First-principles data

## epsilon-InSe, ultrathin sheet, 1L nanosheet
PBE+D3(BJ) results
ionization potential: 5.99 eV